formula	symmetry	case	functional	N(E) within ~0.4 eV of E$_F$ [states/eV per atom]
cubic GaTa$_4$Se$_8$	F$\bar{4}$3m	neutral interstitial Ta (Ta$_{i}$), 26-atom cell	DFT (r2SCAN)	0.330